First-principles data

1. gaseous MoF3(NH2)⁻, quartet, anion of: amidotrifluoromolybdenum: ωB97X-D3(BJ) max. Hirshfeld spin on any one F atom 0.11, spin population of the amido fragment from Hirshfeld analysis 0.06
2. gaseous WF5(SH)⁻, doublet, anion of: pentafluoro(sulfanyl)tungsten: ωB97X-D3(BJ) max. Hirshfeld spin on any one F atom 0.07, Hirshfeld spin population on the sulfanyl ligand 0.04
3. gaseous WF5(NH2)⁻, doublet, anion of: amidopentafluorotungsten: ωB97X-D3(BJ) max. Hirshfeld spin on any one F atom 0.06, spin population of the amido fragment from Hirshfeld analysis 0.04
4. gaseous IrF3(OH), name: trifluoro(hydroxo)iridium: ωB97X-D3(BJ) max. Hirshfeld spin on any one F atom 0.22, Hirshfeld fragment spin population ρ_spin of the hydroxo ligand 0.33
5. gaseous MoF2(OH)⁺, triplet, cation of: difluoro(hydroxo)molybdenum: ωB97X-D3(BJ) max. Hirshfeld spin on any one F atom 0.11, Hirshfeld fragment spin population ρ_spin of the hydroxo ligand -0.01
6. gaseous CF3COF⁻, doublet, anion of: trifluoroacetyl fluoride: ωB97X-D3(BJ) max. Hirshfeld spin on any one F atom 0.07, lowest Hirshfeld spin population on a single C atom 0.10, max. Hirshfeld spin on any one C atom 0.49, Hirshfeld spin density on O 0.30
7. gaseous SnF3Br⁻, doublet, anion of: bromotrifluorotin: ωB97X-D3(BJ) max. Hirshfeld spin on any one F atom 0.13, Hirshfeld spin density on Br 0.29
8. gaseous SiF3Br⁻, doublet, anion of: bromotrifluorosilane: ωB97X-D3(BJ) max. Hirshfeld spin on any one F atom 0.09, Hirshfeld spin density on Br 0.26
9. gaseous TiF4(SMe2)⁻, doublet, anion of: (dimethyl sulfide)tetrafluorotitanium: ωB97X-D3(BJ) max. Hirshfeld spin on any one F atom 0.04, Hirshfeld spin population on the dimethyl sulfide ligand 0.01
10. gaseous WF5(OH)⁺, doublet, cation of: pentafluoro(hydroxo)tungsten: ωB97X-D3(BJ) max. Hirshfeld spin on any one F atom 0.02, Hirshfeld fragment spin population ρ_spin of the hydroxo ligand 0.96
11. gaseous MoF5(NCO)⁻, doublet, anion of: pentafluoro(isocyanato)molybdenum: ωB97X-D3(BJ) (remark: a structure keeps a stray imaginary mode) max. Hirshfeld spin on any one F atom 0.05, Hirshfeld spin population on the isocyanato ligand 0.06
12. gaseous SiF3(OSiH3)⁻, doublet, anion of: trifluoro(siloxy)silane: ωB97X-D3(BJ) (remark: the ion is at best metastable) max. Hirshfeld spin on any one F atom 0.11, Hirshfeld spin population on the siloxo ligand 0.29
13. gaseous SiF3Cl⁻, doublet, anion of: chlorotrifluorosilane: ωB97X-D3(BJ) max. Hirshfeld spin on any one F atom 0.10, Hirshfeld spin density on Cl 0.21
14. gaseous WF5(OiPr)⁺, doublet, cation of: pentafluoro(isopropoxo)tungsten: ωB97X-D3(BJ) (remark: the ion is at best metastable) max. Hirshfeld spin on any one F atom 0.01, integrated Hirshfeld spin density on the isopropoxy group 0.96
15. gaseous MoF5(NHtBu)⁺, doublet, cation of: (tert-butylamido)pentafluoromolybdenum: ωB97X-D3(BJ) (remark: the ion is at best metastable) max. Hirshfeld spin on any one F atom 0.02, Hirshfeld spin population on the tert-butylamido ligand 0.93
16. gaseous MoMeF2⁻, quintet, anion of: difluoro(methyl)molybdenum: ωB97X-D3(BJ) max. Hirshfeld spin on any one F atom 0.12
17. gaseous CF3CH2CHF2⁺, doublet, cation of: 1,1,1,3,3-pentafluoropropane: ωB97X-D3(BJ) (remark: the ion is at best metastable) max. Hirshfeld spin on any one F atom 0.12, Hirshfeld ρs(CH group) 0.28, Hirshfeld ρs(CH2 group) 0.41, Hirshfeld spin density on the carbon bearing no hydrogen atoms 0.03
18. gaseous WF5(OtBu)⁺, doublet, cation of: (tert-butoxo)pentafluorotungsten: ωB97X-D3(BJ) (remark: the ion is at best metastable) max. Hirshfeld spin on any one F atom 0.01, sum of Hirshfeld atomic spin populations over the tert-butoxido ligand 0.96
19. gaseous TiF3(NH3), name: amminetrifluorotitanium: ωB97X-D3(BJ) max. Hirshfeld spin on any one F atom 0.05, Hirshfeld spin population of the ammine ligand 0.03
20. gaseous TaF5(AsH3)⁻, doublet, anion of: (arsine)pentafluorotantalum: ωB97X-D3(BJ) max. Hirshfeld spin on any one F atom 0.06, Hirshfeld spin population on the arsine ligand 0.14
21. gaseous WF4Cl, name: chlorotetrafluorotungsten: ωB97X-D3(BJ) max. Hirshfeld spin on any one F atom 0.08, Hirshfeld spin density on Cl 0.07
22. gaseous C5F10O⁻, doublet, anion of: perfluoro(3-methyl-2-butanone): ωB97X-D3(BJ) max. Hirshfeld spin on any one F atom 0.03, lowest Hirshfeld spin population on a single C atom 0.03, max. Hirshfeld spin on any one C atom 0.35, Hirshfeld spin density on O 0.41
23. gaseous ZrF4(OMe2)⁻, doublet, anion of: (dimethyl ether)tetrafluorozirconium: ωB97X-D3(BJ) (remark: the ion is at best metastable) max. Hirshfeld spin on any one F atom 0.04, Hirshfeld spin population on the dimethyl ether ligand 0.04
24. gaseous IrF2(OH)⁻, doublet, anion of: difluoro(hydroxo)iridium: ωB97X-D3(BJ) max. Hirshfeld spin on any one F atom 0.07, Hirshfeld fragment spin population ρ_spin of the hydroxo ligand -0.01